Crystal & Symmetry & System & Theory & Remark & Result \\
\hline
AlB2-type ZrB$_2$ & - & after r2SCAN structural relaxation & r2SCAN + Boltzmann transport with a constant mean free path & not checked against measurements & [ρ(B) − ρ(0)]/ρ(0) (orbital, B ⊥ J, mean of three axes, Bλ = 100 T nm) 1.9 %; [ρ(B) − ρ(0)]/ρ(0) (orbital, B ⊥ J, mean of three axes, Bλ = 1000 T nm) 78 %; relative resistivity change from orbital motion in a longitudinal magnetic field, averaged over three axes at Bℓ = 100 T nm 1.6 %; relative resistivity change from orbital motion in a longitudinal magnetic field, averaged over three axes at Bℓ = 1000 T nm 43 % \\
dissociative attachment process e + C$_2$F$_3$Cl → Cl⁻ + C$_2$F$_3$ in the gas phase & - & parent molecule: chlorotrifluoroethylene & CCSD(T)//ωB97X-D3(BJ) & not checked against measurements & reaction threshold energy from thermochemistry at 0 K 0.60 eV \\
m-HfO$_2$ & - & point defect $\mathrm{Na_{Hf}}$, spin-polarized, total moment 0 μB at charge state -1 and 1 μB at charge state -2 & HISS & one charge is never the lowest (negative U); the carrier changes its orbital on the way; one vibration describes it poorly; from an extrapolated curve; such barriers missed their lab check, and real ones can be far lower & classical electron trapping barrier from configuration-coordinate potential energy curves, defect charge -1 before capture 0.09 eV; electron capture barrier from Marcus theory (initial charge state -1) 0.00 eV \\
lattice diffusion of H in fcc Al & - & - & PBEsol & the same calculation in r2SCAN missed its lab check & migration barrier of the interstitial H 0.17 eV \\
4H-SiC & P63mc & interstitial N, net spin 1 μB at charge 0 and 0 μB at charge -1, in a metastable form at charge 0 & DD-r2SCAN & the carrier changes its orbital on the way; the carrier moves to other atoms on the way, and a lower barrier may exist; such barriers missed their lab check, and real ones can be far lower & classical barrier for hole capture at charge state -1 (configuration-coordinate diagram) 0.83 eV; hole capture barrier from Marcus theory (initial charge state -1) 0.10 eV \\
F_O in amorphous In-Ga-Zn-O (In:Ga:Zn = 2:1:1) & - & oxygen site, original nearest neighbors: Ga 1.87 Å, In 2.10 Å, In 2.25 Å & DD-PBE0 & a learned potential made the glass; not checked against measurements; one site in one model & (-1/+1) level's depth below the conduction band minimum -0.63 eV \\
F⁻-induced Si–O scission of Si(NH$_2$)(OH)$_2$-OSiH$_3$ (SiON cluster model) in water & - & associative attack at 1 molar etchant, with 3 more water molecules included explicitly & ωB97M-V/C-PCM//B3LYP-D4 & this method missed its lab check & relative Gibbs energy of the pre-reactive complex (25 °C, separated reactants as zero) 10.8 kJ mol⁻¹; activation free energy from the separated reactants to the first transition state (Si–F bond formation) at 25 °C 39.0 kJ mol⁻¹; G(adduct intermediate) − G(separated reactants) at 25 °C 20.6 kJ mol⁻¹; relative free energy of TS2 at 25 °C (Si-O cleavage, separated reactants taken as zero) 58.5 kJ mol⁻¹; Gibbs energy ΔG of the post-reactive complex relative to the reactants at infinite separation (25 °C) 12.6 kJ mol⁻¹ \\
•N≡Ga3 center near the Si$_3$N$_4$ interface with polar GaN surfaces & - & 1.0 Å into the GaN from interface 2, the N face, (000-1), of GaN against Si3N4, total charge +1, reaction: N-H + H on an anion → bare N + H2 & HISS & one path at one site in one model; the bonds that change differ from those named; the end was held apart, and is no minimum; the H2 is bound to the site; a lower spin state wasn't relaxed; not checked against measurements & ΔE of the final state (reference: dangling bond alone at q = 0, free H$_2$, one hole at the GaN VBM) -0.78 eV \\
bare Ru(0001) slab & - & reaction Si(nPr)(OMe)3 → Si(nPr)(OMe)2* + OMe* (Si(nPr)(OMe)3 = trimethoxy(propyl)silane), in-plane cell area 1.01 nm² & r2SCAN+rVV10 & - & d$_{TS}$(Si–O) of the bond cleaved in the reaction 2.17 Å; lower bound on ν$_{imag}$ of the transition state 88 1/cm \\
the Σ51 (551)[1-10] symmetric tilt grain boundary in diamond-cubic Ge & - & - & HSE06 & not checked against measurements & σ$_{GB}$ (grain boundary energy) 0.409 J m⁻² \\
adsorbate-free Si(001)-(2x1) & - & band of the wag of SiH2 bonded to C and Ge (mixed with the rock of CH3 bonded to Si; one mode per cell) at the reacting site after the step SiH3CH3(g) → SiH2CH3* + H* (at neighbouring atoms of two dimers in one row (bare Si and bare Ge)), 2.4 nm² per periodic cell & rev-vdW-DF2 & the product may have lower forms & harm. freq. 645 1/cm \\
gas-phase reaction SbBr3 + H2O → SbBr2(OH) + HBr & - & - & r2SCAN-D4//PBE0-D3(BJ) & not checked against measurements; the saddle lies below the separated products; the barrier from the reactants' complex may be much higher & ΔH^‡ at 298 K for one step, referenced to isolated reactants 34.6 kJ mol⁻¹ \\
N_O in an amorphous-ZrO$_2$ stack with TiN(001) electrodes on both sides & - & at interface 1, 2.1 Å away from the last atomic plane of the electrode, bonded to 1×Ti and 3×Zr, 8.6×10¹³ cm⁻² & HSE06 & one site in one model; includes another atom's leaving its site; includes a wider rearrangement of the stack; far spins add noise; not checked against measurements & ΔE$_f$ at the gate-electrode Fermi level, N$_2$ and O$_2$ molecules as references 1.69 eV \\
amorphous In-Zn oxide (In:Zn = 5:1) & - & O atom (bonded to 3 In and 1 Zn; 3.66 Å from the defect) at interstitial H (charge -1; as H on metal; nearest metals Zn at 1.6 Å, In at 1.9 Å, In at 2.9 Å, Zn at 3.1 Å and In at 3.5 Å) & r2SCAN & such values missed their lab check; a learned potential made the glass; usually not the lowest form at this charge & ¹⁷O C_Q 3.95 MHz; electric-field-gradient (EFG) asymmetry η 0.52 \\
aqueous-phase reaction between H$_2$O and SiH(OSiH$_3$)$_3$ forming Si(OH)(OSiH$_3$)$_3$ and H$_2$ & - & non-ionized species at 1 mol·L⁻¹ in pure water, solvent not modeled explicitly & ωB97M-V/SMD//B3LYP-D4 & checked against only a few measurements & ΔG of reaction (25 °C) -85.3 kJ mol⁻¹; electronic reaction energy -74.0 kJ mol⁻¹ \\
a-SiCN:H with 39 at.% H (modeled as Si$_{36}$N$_{22}$C$_{28}$H$_{54}$) & - & one CH4 molecule, at the migration bottleneck of one glass model, centred 1.97 Å from the nearest atom before gas insertion, tightest contact 1.91 Å from guest H to host H & transition-state theory on r2SCAN+rVV10 & not checked against measurements; the glass is a bond-switching model; one of the path's saddles is unconfirmed, so the barrier may be too low; uncertain by an order of magnitude or more; a real film may be far more permeable & decadic logarithm of the gas permeability coefficient in mol·m⁻¹·s⁻¹·Pa⁻¹ for that cell at infinite dilution and 25 °C -27.9; decadic logarithm of the gas permeability coefficient in mol·m⁻¹·s⁻¹·Pa⁻¹ for that cell at infinite dilution and 200 °C -23.2; decadic logarithm of the gas permeability coefficient in mol·m⁻¹·s⁻¹·Pa⁻¹ for that cell at infinite dilution and 400 °C -20.8 \\
MoP (41$\bar{5}$3) twin boundary (WC type) & - & - & PBEsol + Landauer transport & the same calculation in r2SCAN missed its lab check on pure metals' clean boundaries & resistance–area product (RA) 2.19 fΩ m²; average electron reflection coefficient 59.5 %; G/A (Landauer) 0.2714 ×10¹⁵ S/m² \\
gas-phase dissociative electron attachment e⁻ + BMe2F → BMeF + CH3⁻ & - & - & r2SCAN-D4//ωB97X-D3(BJ) & not checked against measurements & reaction threshold energy from thermochemistry at 0 K 4.32 eV \\
TiAlN2 & I41/amd & Co migration by the vacancy mechanism, an ordered alloy, on N's site, paired with a vacancy of N & PBEsol on r2SCAN geometries & not checked against measurements & impurity–vacancy binding energy (positive if attractive) 0.90 eV \\
the aqueous cleavage of the Ti-O bond of Ti(OH)3-OTi(OH)3 (a cluster model of TiO2) by H2O2 (keeping its O-O bond) & - & 3 further explicit waters, etchant at 1 mol/L, a path on which the metal first binds the new group & r2SCAN-D4/SMD//B3LYP-D4 & this method missed its lab check; the change with temperature is unreliable; the metal has fewer neighbors than in many solids, so may react far more easily than its film; the metal may hold too few waters; ωB97M-V's barriers on metals are below measured ones; forms with a further bridge, which can be much lower, were left out & log10 of the reaction rate per bond in 1/s from the Eyring equation at 80 °C with 1 M etchant 5.5 \\
layer of surface-bound CH$_3$ on (021)-oriented ZrSi$_2$ with silicon termination (unit cell with c < a < b) & - & slab cell with a surface area of 0.92 nm² & optB88-vdW//rev-vdW-DF2 & not checked against measurements; the surface itself rearranges & integral adsorption energy per adsorbate at 8.7 nm⁻² (negative if bound) -2.14 eV \\
N_O in amorphous In-Zn oxide (In:Zn = 2:1) & - & O site, d(O–In) = 2.07, 2.15, 2.23, 2.52 Å in the pristine structure & HSE06 & a learned potential made the glass; not checked against measurements, and a related check on crystals missed; one site in one model & (-1/+1) level relative to the valence band maximum 1.81 eV \\
a-Si$_3$N$_4$ with 4.3 NH$_2$/nm² and 4.3 NH/nm² & - & reaction N-H* + Hf(OiPr)4 → N-Hf(OiPr)3* + iPrOH (Hf(OiPr)4 = tetraisopropoxohafnium), in-plane cell area 2.33 nm² & rev-vdW-DF2//r2SCAN+rVV10 & r2SCAN+rVV10 missed its lab check on barriers; its edge-sharing tetrahedra may be unusually reactive; one patch of a glass that a learned potential made; the slab has a lower form & activation barrier from the adsorbed state 0.85 eV; saddle-point energy relative to the isolated reactants -0.87 eV \\
α-cristobalite SiO2(101) with 4.9 single silanols per nm² & - & C atom (in C12H16HfN; bonded to 3 H and C; one of 2 alike) of the adsorbed product of the step O-Hf(MeCp)2(OMe)* + NH3 → O-Hf(MeCp)2(NH2)* + MeOH (earlier: Hf(MeCp)2Me(OMe) binds at O-H and loses Me as CH4), coverage 0.61 per nm² & r2SCAN ΔSCF on r2SCAN+rVV10 geometries & its lab check passed, but had no case like this; the product may have lower forms & C 1s XPS binding energy referred to the vacuum level of the surface before adsorption and calibrated to a single measured peak 290.80 eV \\